Simulation summary

silicon aluminum oxide glass (Al/(Si+Al) = 0.32) | r²SCAN+rVV10 (remark: a learned potential made the glass) | density ρ 2.326 g/cm3 | modulus of elasticity 75.3 GPa | average cation coordination number 4.03 | mean bond length 1.665 Å | E_form -2.99 eV per atom
SiCaON glass (31.9 at.% Si, 8 at.% Ca, 36.7 at.% O and 23.4 at.% N) | r²SCAN+rVV10 (remark: a learned potential made the glass) | density ρ 2.782 g/cm3 | modulus of elasticity 113 GPa | average cation coordination number 4.40 | mean bond length 1.891 Å | E_form -2.26 eV per atom
amorphous Zn46Ga23In17W14 oxide | r²SCAN+rVV10 (remark: a learned potential made the glass) | density ρ 6.090 g/cm3 | modulus of elasticity 81.1 GPa | average cation coordination number 4.66 | mean bond length 1.978 Å | E_form -1.86 eV per atom
Se-Te-As-S glass (36 at.% Te, 19 at.% As and 5 at.% S, balance Se) | r²SCAN+rVV10 (remark: a learned potential made the glass) | density ρ 4.889 g/cm3 | modulus of elasticity 16.8 GPa | mean coordination 2.26 | mean bond length 2.543 Å | E_form 0.0463 eV per atom
aluminum zirconium oxide glass (Al0.79Zr0.21O1.605) | r²SCAN+rVV10 (remark: a learned potential made the glass) | density ρ 3.810 g/cm3 | modulus of elasticity 142 GPa | average cation coordination number 5.09 | mean bond length 1.900 Å | E_form -3.31 eV per atom
Si-doped HfO2 glass (10 cation % Si) | r²SCAN+rVV10 (remark: a learned potential made the glass) | density ρ 8.672 g/cm3 | modulus of elasticity 148 GPa | average cation coordination number 6.06 | mean bond length 2.070 Å | E_form -3.65 eV per atom
hafnium zirconium barium oxide glass (Zr/(Hf+Zr+Ba) = 0.17, Ba/(Hf+Zr+Ba) = 0.11) | r²SCAN+rVV10 (remark: a learned potential made the glass) | density ρ 8.174 g/cm3 | modulus of elasticity 134 GPa | average cation coordination number 6.58 | mean bond length 2.209 Å | E_form -3.69 eV per atom
silicon barium phosphorus oxide glass (Ba/(Si+Ba+P) = 0.3, P/(Si+Ba+P) = 0.09) | r²SCAN+rVV10 (remark: a learned potential made the glass) | density ρ 3.450 g/cm3 | modulus of elasticity 49.0 GPa | average cation coordination number 4.96 | mean bond length 2.120 Å | E_form -3.06 eV per atom
amorphous Ge22Sb22Ga7Te49 | r²SCAN+rVV10 (remark: a learned potential made the glass) | density ρ 5.671 g/cm3 | modulus of elasticity 27.9 GPa | mean coordination 2.97 | mean bond length 2.762 Å | E_form -0.0106 eV per atom
amorphous Hf70Ta30 oxide | r²SCAN+rVV10 (remark: a learned potential made the glass) | density ρ 8.831 g/cm3 | modulus of elasticity 133 GPa | average cation coordination number 6.21 | mean bond length 2.067 Å | E_form -3.48 eV per atom
Se-Ge-As glass (35 at.% Ge and 17 at.% As, balance Se) | r²SCAN+rVV10 (remark: a learned potential made the glass) | density ρ 4.572 g/cm3 | modulus of elasticity 25.6 GPa | mean coordination 2.86 | mean bond length 2.435 Å | E_form -0.108 eV per atom
SiBON glass (24.5 at.% Si, 13.2 at.% B, 49.2 at.% O and 13.1 at.% N) | r²SCAN+rVV10 (remark: a learned potential made the glass) | density ρ 2.250 g/cm3 | modulus of elasticity 70.6 GPa | average cation coordination number 3.62 | mean bond length 1.578 Å | E_form -2.36 eV per atom
amorphous Si90Al10 oxide | r²SCAN+rVV10 (remark: a learned potential made the glass) | density ρ 2.280 g/cm3 | modulus of elasticity 69.5 GPa | average cation coordination number 4.00 | mean bond length 1.633 Å | E_form -2.98 eV per atom
amorphous Sn80Si20 oxide | r²SCAN+rVV10 (remark: a learned potential made the glass) | density ρ 5.682 g/cm3 | modulus of elasticity 107 GPa | average cation coordination number 5.46 | mean bond length 2.001 Å | E_form -1.94 eV per atom
hafnium lanthanum yttrium oxide glass (Hf0.79La0.13Y0.08O1.895) | r²SCAN+rVV10 (remark: a learned potential made the glass) | density ρ 8.709 g/cm3 | modulus of elasticity 133 GPa | average cation coordination number 6.49 | mean bond length 2.183 Å | E_form -3.76 eV per atom
amorphous Sb11As8Se81 | r²SCAN+rVV10 (remark: a learned potential made the glass) | density ρ 4.562 g/cm3 | modulus of elasticity 14.5 GPa | mean bond length 2.464 Å | E_form 0.00376 eV per atom
amorphous Hf27.9Ti4La1.7O66.4 | r²SCAN+rVV10 (remark: a learned potential made the glass) | density ρ 8.653 g/cm3 | modulus of elasticity 145 GPa | average cation coordination number 6.37 | mean bond length 2.115 Å | E_form -3.68 eV per atom
amorphous Al64Si24Ca12 oxynitride with 17% N | r²SCAN+rVV10 (remark: a learned potential made the glass) | density ρ 2.962 g/cm3 | modulus of elasticity 135 GPa | average cation coordination number 4.53 | mean bond length 1.891 Å | E_form -2.82 eV per atom
boron magnesium aluminum oxide glass (Mg/(B+Mg+Al) = 0.19, Al/(B+Mg+Al) = 0.15) | r²SCAN+rVV10 (remark: a learned potential made the glass) | density ρ 2.329 g/cm3 | modulus of elasticity 62.8 GPa | average cation coordination number 3.71 | mean bond length 1.636 Å | E_form -2.72 eV per atom
aluminum boron silicon oxide glass (B/(Al+B+Si) = 0.24, Si/(Al+B+Si) = 0.1) | r²SCAN+rVV10 (remark: a learned potential made the glass) | density ρ 2.838 g/cm3 | modulus of elasticity 118 GPa | average cation coordination number 4.23 | mean bond length 1.720 Å | E_form -3.01 eV per atom
SiCaON glass (29.5 at.% Si, 13.9 at.% Ca, 23.8 at.% O and 32.8 at.% N) | r²SCAN+rVV10 (remark: a learned potential made the glass) | density ρ 2.941 g/cm3 | modulus of elasticity 136 GPa | average cation coordination number 4.67 | mean bond length 2.021 Å | E_form -2.01 eV per atom
titanium hafnium niobium oxide glass (Hf/(Ti+Hf+Nb) = 0.31, Nb/(Ti+Hf+Nb) = 0.11) | r²SCAN+rVV10 (remark: a learned potential made the glass) | density ρ 5.835 g/cm3 | modulus of elasticity 124 GPa | average cation coordination number 5.99 | mean bond length 2.007 Å | E_form -3.36 eV per atom
tin zinc germanium oxide glass (Zn/(Sn+Zn+Ge) = 0.19, Ge/(Sn+Zn+Ge) = 0.14) | r²SCAN+rVV10 (remark: a learned potential made the glass) | density ρ 6.138 g/cm3 | modulus of elasticity 112 GPa | average cation coordination number 5.42 | mean bond length 2.027 Å | E_form -1.72 eV per atom
Se-As glass (33 at.% As, balance Se) | r²SCAN+rVV10 (remark: a learned potential made the glass) | density ρ 4.405 g/cm3 | modulus of elasticity 14.6 GPa | mean coordination 2.33 | mean bond length 2.416 Å | E_form -0.0182 eV per atom
hafnium aluminum germanium oxide glass (Al/(Hf+Al+Ge) = 0.28, Ge/(Hf+Al+Ge) = 0.13) | r²SCAN+rVV10 (remark: a learned potential made the glass) | density ρ 7.214 g/cm3 | modulus of elasticity 134 GPa | average cation coordination number 5.58 | mean bond length 2.003 Å | E_form -3.31 eV per atom
aluminum lanthanum hafnium oxide glass (La/(Al+La+Hf) = 0.2, Hf/(Al+La+Hf) = 0.17) | r²SCAN+rVV10 (remark: a learned potential made the glass) | density ρ 5.185 g/cm3 | modulus of elasticity 126 GPa | average cation coordination number 5.34 | mean bond length 2.051 Å | E_form -3.44 eV per atom
AlSiON glass (24.8 at.% Al, 15.8 at.% Si, 40.4 at.% O and 19 at.% N) | a learned potential | density ρ 2.859 g/cm3 | atomic number density 85.00 atoms/nm³ | average cation coordination number 4.192
amorphous Ge64Hf21Ti9Bi6 oxide | r²SCAN+rVV10 (remark: a learned potential made the glass) | density ρ 5.327 g/cm3 | modulus of elasticity 68.2 GPa | average cation coordination number 4.72 | mean bond length 1.901 Å | E_form -2.25 eV per atom
AlMgBON glass (24.6 at.% Al, 15.4 at.% Mg, 4 at.% B, 51.5 at.% O and 4.5 at.% N) | r²SCAN+rVV10 (remark: a learned potential made the glass) | density ρ 2.958 g/cm3 | modulus of elasticity 134 GPa | average cation coordination number 4.42 | mean bond length 1.878 Å | E_form -2.90 eV per atom
glassy Fe-Co-Ge-B (16 at.% Co, 15 at.% Ge and 12 at.% B, balance Fe) | r²SCAN (remark: a learned potential made the glass) | density ρ 7.719 g/cm3 | mean coordination 11.9 | mean bond length 2.519 Å | E_form 0.0411 eV per atom
silicon magnesium oxide glass (Mg/(Si+Mg) = 0.31) | r²SCAN+rVV10 (remark: a learned potential made the glass) | density ρ 2.525 g/cm3 | modulus of elasticity 78.8 GPa | average cation coordination number 4.19 | mean bond length 1.760 Å | E_form -2.96 eV per atom
amorphous Sn69Ga31 oxide | r²SCAN+rVV10 (remark: a learned potential made the glass) | density ρ 6.247 g/cm3 | modulus of elasticity 132 GPa | average cation coordination number 5.56 | mean bond length 2.024 Å | E_form -1.81 eV per atom